DFT results

Q: What does PBEsol on HSE06 geometries give for Tc at the Zn position in wurtzite zinc monoxide (charge +2, spin 1/2, about Cs symmetry, nucleus: Zn with 4 O at 1.91 to 2.19 Å, 3.02 Å from the atom with the most spin) (remark: the ground state is unsure; the isotropic part lacks core polarization)?
A: The isotropic hyperfine coupling constant of ⁶⁷Zn is 24.0 MHz and the axial component (A∥ − A$_{iso}$)/2 of the ⁶⁷Zn hyperfine tensor is 0.65 MHz.

Q: What does HSE06 give for Hf at the Al position in wurtzite aluminium nitride (P6$_{3}$mc) (charge -1, spin 1, about Cs symmetry, nucleus: Al with 4 N at 1.84 to 1.91 Å, 5.25 Å from the atom with the most spin) (remark: the ground state is unsure)?
A: The e²qQ/h of ²⁷Al is -3.27 MHz, the electric field gradient asymmetry parameter is 0.89, the site spin magnetisation (Voronoi-cell integration) is 0.019 electrons, the PAW-sphere s spin population of the atom is 0.007 electrons, the spin-up minus spin-down p occupation in the atom's PAW sphere is 0.007 electrons and the integrated d spin density inside the atomic PAW sphere is 0.002 electrons.

Q: What does PBEsol ΔSCF on r2SCAN+rVV10 geometries give for a Hf atom (in Cl2HHfO; bonded to O and 2 Cl, and to 3 O of the surface) of the adsorbed product of the step O-HfCl3* + H2O → O-HfCl2(OH)* + HCl (earlier: HfCl4 binds at O-H and loses Cl as HCl) on amorphous InGaZnO4 with 6.9 OH per nm² (coverage 0.86 per nm²) (remark: its lab check passed, but had no case like this; one small patch, and a learned potential made the glass; the surface is metastable, as it has a lower form; its calibration, in a metal, may not carry over; the product may have lower forms; less sure for a transition metal in a compound)?
A: The Hf 4f7/2 BE (vs. E$_{vac}$ of the adsorbate-free surface, one-point calibration to experiment) is 20.71 eV.

Task: estimate the PBEsol on r2SCAN+rVV10 geometries result for a shorted thin-film capacitor of wurtzite-structured Al$_{0.67}$Sc$_{0.33}$N(0001) with Ti-terminated TiN(111) as top and bottom electrodes (8 cation planes thick, ordered alloy with zigzag chains of the rarer cation, rock-salt TiN strained to fit the film, single domain, with 1/3 O added for each outermost cation at its top interface, polarized toward the top interface) (remark: not checked against measurements; the electrode is strained by up to 5.6%).
Answer: Δ(E$_{CBM}$ − E$_{F}$) at the top interface relative to the stoichiometric termination -0.21 eV

Task: estimate the HSE06 result for Cu on Ga's site in zinc-blende GaAs (F-43m) (net spin 1 μB at charge -1 and 0 μB at charge -2) (remark: from an extrapolated curve; such barriers missed their lab check, and real ones can be far lower).
Answer: classical barrier to hole trapping by the defect in charge state -2, from configuration-coordinate curves 0.57 eV

Q: What does transition-state theory on RPBE//r2SCAN+rVV10 give for the etch step (*Si)(*SiH)Si(OH)2 + H2O(g) → (*Si)Si(OH)3 + *SiH2 (H2O breaking the Si-Si chain bond; once the site has reacted with 1 H2O) on slab of Si(110) whose top-layer atoms are each capped with one H (A$_{cell}$ = 1.25 nm²) (remark: r2SCAN+rVV10 missed its lab check on barriers)?
A: The log₁₀ of the barrier-crossing rate (s⁻¹ per free site) from the gas phase at 25 °C and 1 Torr is -25.4, the log₁₀ of the barrier-crossing rate (s⁻¹ per free site) from the gas phase at 250 °C and 1 Torr is -13.7, the log₁₀ of the barrier-crossing rate (s⁻¹ per free site) from the gas phase at 600 °C and 1 Torr is -7.3 and the log₁₀[k(25 °C)/s⁻¹] for reaction from the adsorbed complex is -17.7.

Q: What does r2SCAN+rVV10 give for the band of the C-H stretch of CH3 bonded to Mo and Si (the highest in wavenumber of 3 such; 2 modes per cell) at the reacting site before the step F* + SiMe3* → SiMe3F (earlier: SiMe3F dissociates at its bond to F) on Mo(110) with no preadsorbed species (1.1 nm² per periodic cell)?
A: The ⟨d⟩ of the stretching bonds is 1.094 angstrom and the interatomic force constant along the bond axis, from the Cartesian Hessian is 30.3 eV/Å².

Task: estimate the rev-vdW-DF2//r2SCAN+rVV10 result for the reaction S(g) → S(surface) on initially bare Cu(100), after adsorbing 15.8 S per nm² (1.01 nm² cell) (remark: r2SCAN+rVV10 missed its lab check; a rebuilt layer, which a real surface needn't reach).
Answer: mean energy change of the reaction on going from zero to this coverage -3.99 eV